Computed values

elementary step Ti(NH)Cl3* → Ti(NH)Cl2* + Cl* at the N/Ti-terminated (100) surface of TiN | r2SCAN+rVV10//rev-vdW-DF2 (remark: this method puts whole depositions too far uphill) | reaction energy for separately adsorbed reactants and products 0.65 eV
an isolated pair of neutral Ge and Ba atoms, lowest electronic state found, relative to the separate atoms | scalar-relativistic r2SCAN (remark: not checked against measurements) | energy relative to the separated atoms at R = 0.7 Å 845.9 eV | energy relative to the separated atoms at R = 0.8 Å 510.9 eV | energy relative to the separated atoms at R = 0.9 Å 315.5 eV | energy relative to the separated atoms at R = 1 Å 203.0 eV | energy relative to the separated atoms at R = 1.1 Å 135.2 eV | energy relative to the separated atoms at R = 1.2 Å 91.49 eV
OH-terminated α-cristobalite SiO2(101) bearing 4.9 single Si–OH groups per square nanometer, O atom (in C3H10HfNO2; bonded to H and Hf; accepting an H bond from O; one of 2 alike) of the adsorbed product of the step O-Hf(NEtMe)2(OH)* + H2O → O-Hf(NEtMe)(OH)2* + HNEtMe (earlier: Hf(NEtMe)4 binds at O-H and loses NEtMe as HNEtMe, then H2O replaces the grafted group's NEtMe with OH, releasing HNEtMe), adsorbate coverage of 0.61 per nm² | r2SCAN+rVV10 (remark: the product may have lower forms) | O–H bond length 0.96 Å | O–Hf bond length 2.03 Å | d(H···A) of the H-bond accepted from O 1.80 Å | vertical offset Δz from the highest non-H atom of the pre-adsorption surface 1.4 Å
gas-phase dissociative ionization e⁻ + SnMe3F → SnMe2F⁺ + CH3 + 2 e⁻ | CCSD(T)//ωB97X-D3(BJ) (remark: not checked against measurements) | minimum energy thermochemically required for the reaction at 0 K 10.09 eV
Ru(cyclo[CH2CHCHCHCHCH])(C6H6) adsorbed on Ru/Si-terminated CsCl-type RuSi(110) | optB88-vdW//rev-vdW-DF2 (remark: the same calculation in rev-vdW-DF2 missed its lab check) | E_f [reference phases: Ru(s), CH4(g), H2(g)] 12.55 eV
gas-phase reaction Ge2H6 + HF → GeH2(GeH3)F + H2 | ωB97M-V//PBE0-D3(BJ) (remark: not checked against measurements; the barrier from the reactants' complex may be much higher) | enthalpy of activation, ΔH‡, at T = 298 K for a single step, with separated reactants as the zero of enthalpy 154.8 kJ/mol | Δ‡G (one step, 298 K, 1 bar, from separated reactants) 189 kJ/mol | Δ‡G (one step, 500 K, 1 bar, from separated reactants) 213 kJ/mol | Δ‡G (one step, 700 K, 1 bar, from separated reactants) 238 kJ/mol
clean Si(001)-(2×1) under −1.5% biaxial strain, reaction PH3(g) → PH2* + H* (dissociative adsorption) at the two atoms of one dimer (bare Si and bare Si), 2.29 nm² simulation cell | transition-state theory on RPBE//r2SCAN+rVV10 (remark: r2SCAN+rVV10 missed its lab check on barriers) | log₁₀ of the first-order rate constant for reaction from the adsorbed state, in s⁻¹, at 1000 °C 10.2
Pd [Fm-3m], interstitial S, most stable site, S next to 6 Pd, S taken from S2 gas | DFT (r2SCAN) (remark: not checked against measurements; run without spin, though r2SCAN would give the crystal moments) | solution energy E_sol excluding zero-point energy -0.48 eV | dissolution energy including zero-point vibrational energy -0.43 eV